{"formula": "ZnO (P63mc) with P on 6.25% of the Zn sites (2.6×10²¹ cm⁻³)", "case": "periodic array of neutral dopants, at the undoped r2SCAN lattice, site symmetry m, no spin-orbit coupling", "xc": "r2SCAN", "remark": "the same calculation in HSE06 missed its lab check", "calculated bandgap shift of the undoped host with the same number of added electrons and a uniform compensating background [eV]": -0.057, "shift of the absorption edge to higher energy in the dopant-free host with the same number of extra electrons in jellium [eV]": 1.958, "electron optical effective mass (undoped host, same electron concentration, jellium background) [m_0]": 0.583, "unscreened ħω_p (undoped host, same electron count, jellium background) [eV]": 2.50}
{"formula": "BP (space group F-43m) doped with Sn to 1.3×10²¹ cm⁻³ (3.12% substitution of B)", "case": "periodic dopants in charge state q = 0, undoped lattice parameters from r2SCAN, w/o SOC", "xc": "HSE06 on r2SCAN geometries", "remark": "this method missed its lab check", "calculated bandgap shift of the undoped host with the same number of added electrons and a uniform compensating background [eV]": -0.033, "electron optical effective mass (undoped host, same electron concentration, jellium background) [m_0]": 0.407, "unscreened ħω_p (undoped host, same electron count, jellium background) [eV]": 2.13}
{"formula": "AlP (space group F-43m) doped with 3.8×10²⁰ cm⁻³ Sn occupying 1.56% of the Al sublattice", "case": "periodic dopants in charge state q = 0, undoped lattice parameters from r2SCAN, w/o SOC", "xc": "r2SCAN", "remark": "the same calculation in HSE06 missed its lab check", "calculated bandgap shift of the undoped host with the same number of added electrons and a uniform compensating background [eV]": -0.005, "electron optical effective mass (undoped host, same electron concentration, jellium background) [m_0]": 0.386, "unscreened ħω_p (undoped host, same electron count, jellium background) [eV]": 1.16}
{"formula": "GaAlAs2 (P-4m2) with Zn on 12.5% of the Ga sites (1.4×10²¹ cm⁻³)", "case": "ordered alloy, periodic array of neutral dopants, at the undoped r2SCAN lattice, no spin-orbit coupling", "xc": "r2SCAN", "remark": "the same calculation in HSE06 missed its lab check", "calculated ΔE_g (undoped host, same hole density, jellium background) [eV]": 0.026, "blue shift of the absorption edge of the undoped host at the same hole concentration in jellium [eV]": 0.409, "optical effective mass of the undoped host with the same number of holes in a jellium background [m_0]": 0.514, "unscreened plasma energy of the pristine host with as many holes and a uniform compensating background charge [eV]": 1.92}
{"formula": "O-doped AlN (P63mc, 1.39% of N sites substituted, 6.7×10²⁰ cm⁻³)", "case": "periodic dopants in charge state q = 0, undoped lattice parameters from r2SCAN, w/o SOC", "xc": "LAK on r2SCAN geometries", "remark": "the same calculation in HSE06 missed its lab check", "calculated bandgap shift of the undoped host with the same number of added electrons and a uniform compensating background [eV]": -0.022}
{"formula": "GaSb (space group F-43m) doped with 5.5×10²⁰ cm⁻³ S occupying 3.12% of the Sb sublattice", "case": "ordered doping with neutral centers, lattice parameters constrained to undoped r2SCAN+rVV10 values, excluding spin-orbit coupling", "xc": "TASK on r2SCAN geometries", "remark": "the same calculation in HSE06 missed its lab check", "calculated bandgap shift of the undoped host with the same number of added electrons and a uniform compensating background [eV]": -0.003}
{"formula": "CdTe (space group F-43m) doped with 4.5×10²⁰ cm⁻³ Li occupying 3.12% of the Cd sublattice", "case": "ordered doping with neutral centers, lattice parameters constrained to undoped r2SCAN+rVV10 values, excluding spin-orbit coupling", "xc": "TASK on r2SCAN geometries", "remark": "the same calculation in HSE06 missed its lab check", "calculated ΔE_g (undoped host, same hole density, jellium background) [eV]": 0.016, "blue shift of the absorption edge of the undoped host at the same hole concentration in jellium [eV]": 0.257, "optical effective mass of the undoped host with the same number of holes in a jellium background [m_0]": 0.622, "unscreened plasma energy of the pristine host with as many holes and a uniform compensating background charge [eV]": 1.00}
{"formula": "BP (space group F-43m) doped with 6.7×10²⁰ cm⁻³ Si occupying 1.56% of the B sublattice", "case": "periodic dopants in charge state q = 0, undoped lattice parameters from r2SCAN, w/o SOC", "xc": "LAK on r2SCAN geometries", "remark": "the same calculation in HSE06 missed its lab check", "calculated bandgap shift of the undoped host with the same number of added electrons and a uniform compensating background [eV]": -0.005, "electron optical effective mass (undoped host, same electron concentration, jellium background) [m_0]": 0.378, "unscreened ħω_p (undoped host, same electron count, jellium background) [eV]": 1.56}
{"formula": "Te-doped InN (P63mc, 2.78% of N sites substituted, 8.9×10²⁰ cm⁻³)", "case": "periodic dopants in charge state q = 0, undoped lattice parameters from r2SCAN, w/o SOC", "xc": "TASK on r2SCAN geometries", "remark": "the same calculation in HSE06 missed its lab check", "calculated bandgap shift of the undoped host with the same number of added electrons and a uniform compensating background [eV]": -0.047, "shift of the absorption edge to higher energy in the dopant-free host with the same number of extra electrons in jellium [eV]": 1.662, "electron optical effective mass (undoped host, same electron concentration, jellium background) [m_0]": 0.391, "unscreened ħω_p (undoped host, same electron count, jellium background) [eV]": 1.77}
{"formula": "wurtzite CdSe (P63mc) with Al on 6.25% of the Cd sites (1.1×10²¹ cm⁻³)", "case": "periodic array of neutral dopants, at the undoped r2SCAN+rVV10 lattice, no spin-orbit coupling", "xc": "r2SCAN", "remark": "the same calculation in HSE06 missed its lab check", "calculated bandgap shift of the undoped host with the same number of added electrons and a uniform compensating background [eV]": -0.033, "shift of the absorption edge to higher energy in the dopant-free host with the same number of extra electrons in jellium [eV]": 1.533, "electron optical effective mass (undoped host, same electron concentration, jellium background) [m_0]": 0.469, "unscreened ħω_p (undoped host, same electron count, jellium background) [eV]": 1.80}
{"formula": "GaP (space group F-43m) doped with 3.9×10²⁰ cm⁻³ Zn occupying 1.56% of the Ga sublattice", "case": "periodic dopants in charge state q = 0, undoped lattice parameters from r2SCAN, w/o SOC", "xc": "r2SCAN", "remark": "the same calculation in HSE06 missed its lab check", "calculated ΔE_g (undoped host, same hole density, jellium background) [eV]": 0.012, "optical effective mass of the undoped host with the same number of holes in a jellium background [m_0]": 0.441, "unscreened plasma energy of the pristine host with as many holes and a uniform compensating background charge [eV]": 1.10}
{"formula": "In-doped wurtzite CdSe (P6₃mc) with In on 1.39% of the Cd sites (2.4×10²⁰ cm⁻³)", "case": "ordered doping with neutral centers, lattice parameters constrained to undoped r2SCAN+rVV10 values, excluding spin-orbit coupling", "xc": "TASK on r2SCAN geometries", "remark": "the same calculation in HSE06 missed its lab check", "calculated bandgap shift of the undoped host with the same number of added electrons and a uniform compensating background [eV]": -0.020, "shift of the absorption edge to higher energy in the dopant-free host with the same number of extra electrons in jellium [eV]": 0.759, "electron optical effective mass (undoped host, same electron concentration, jellium background) [m_0]": 0.274, "unscreened ħω_p (undoped host, same electron count, jellium background) [eV]": 1.11}
{"formula": "InGaZnO4 (R3m) with W on 6.25% of the Zn sites (7.7×10²⁰ cm⁻³)", "case": "crystal with Ga and Zn in separate layers, periodic array of neutral dopants, at the undoped r2SCAN lattice, site symmetry 3m, no spin-orbit coupling", "xc": "LAK on r2SCAN geometries", "remark": "the same calculation in HSE06 missed its lab check", "calculated bandgap shift of the undoped host with the same number of added electrons and a uniform compensating background [eV]": 0.020, "shift of the absorption edge to higher energy in the dopant-free host with the same number of extra electrons in jellium [eV]": 1.433, "electron optical effective mass (undoped host, same electron concentration, jellium background) [m_0]": 0.496, "unscreened ħω_p (undoped host, same electron count, jellium background) [eV]": 2.06}
{"formula": "Sb-doped Si3Ge (P-4m2, 1.56% of Ge sites substituted, 1.9×10²⁰ cm⁻³)", "case": "chemically ordered alloy, periodic neutral impurities, r2SCAN lattice of the undoped host, spin-orbit coupling neglected", "xc": "r2SCAN", "remark": "the same calculation in HSE06 missed its lab check", "calculated bandgap shift of the undoped host with the same number of added electrons and a uniform compensating background [eV]": 0.001}
{"formula": "CdTe (space group F-43m) doped with 4.5×10²⁰ cm⁻³ Sb occupying 3.12% of the Te sublattice", "case": "ordered doping with neutral centers, lattice parameters constrained to undoped r2SCAN+rVV10 values, excluding spin-orbit coupling", "xc": "LAK on r2SCAN geometries", "remark": "the same calculation in HSE06 missed its lab check", "calculated ΔE_g (undoped host, same hole density, jellium background) [eV]": 0.007, "blue shift of the absorption edge of the undoped host at the same hole concentration in jellium [eV]": 0.257, "optical effective mass of the undoped host with the same number of holes in a jellium background [m_0]": 0.622, "unscreened plasma energy of the pristine host with as many holes and a uniform compensating background charge [eV]": 1.00}
{"formula": "MgZnO2 (Pmc2₁) with Hf replacing 3.12% of the Mg atoms, a dopant density of 6.6×10²⁰ cm⁻³", "case": "chemically ordered alloy, periodic neutral impurities, r2SCAN lattice of the undoped host, spin-orbit coupling neglected", "xc": "LAK on r2SCAN geometries", "remark": "the same calculation in HSE06 missed its lab check", "calculated bandgap shift of the undoped host with the same number of added electrons and a uniform compensating background [eV]": -0.011, "shift of the absorption edge to higher energy in the dopant-free host with the same number of extra electrons in jellium [eV]": 1.085, "electron optical effective mass (undoped host, same electron concentration, jellium background) [m_0]": 0.504, "unscreened ħω_p (undoped host, same electron count, jellium background) [eV]": 1.90}